Compound, Symmetry, Case, Method, Result
ordered GaP₀.₂₅As₀.₅Sb₀.₂₅, "Pm, No. 6", (100)-plane biaxial strain: -0.5%, GGA-PBEsol, longest P–neighbour distance in the first coordination sphere 2.435 Å; out-of-plane strain ε⊥ for the (100) orientation 0.247 %
Sc5Al2P7, C2/m, +2% biaxial strain in the (010) plane, r²SCAN, longest P–neighbour distance in the first coordination sphere 2.753 Å; out-of-plane strain ε⊥ for the (010) orientation -0.839 %
Ni2PAs, Amm2, +1.5% uniaxial strain along [010], GGA-PBEsol, longest P–neighbour distance in the first coordination sphere 2.379 Å; mean transverse strain ε_trans -0.530 %
ordered In₀.₅Ga₀.₅P₀.₂₅Sb₀.₂₅As₀.₅, "C2, No. 5", uniaxial strain ε = +0.5% along [010], GGA-PBE, longest P–neighbour distance in the first coordination sphere 2.592 Å; mean transverse strain ε_trans -0.160 %
TaReMo2P4, Pmm2, +2% biaxial strain in the (001) plane, GGA-PBE, longest P–neighbour distance in the first coordination sphere 2.530 Å; out-of-plane strain ε⊥ for the (001) orientation -1.844 %
Al₆AsP₂Sb₃, "Cm, No. 8", uniaxial strain ε = -1.6% along [001], GGA-PBE, longest P–neighbour distance in the first coordination sphere 2.481 Å; mean transverse strain ε_trans 0.407 %
zirconium ruthenium phosphide, "Pnma, No. 62", uniaxial strain ε = -0.5% along [001], r²SCAN, longest P–neighbour distance in the first coordination sphere 2.765 Å; mean transverse strain ε_trans 0.159 %
ordered GaP₀.₂₅As₀.₇₅, "Amm2, No. 38", (001)-plane biaxial strain: -3%, r²SCAN, longest P–neighbour distance in the first coordination sphere 2.371 Å; out-of-plane strain ε⊥ for the (001) orientation 2.517 %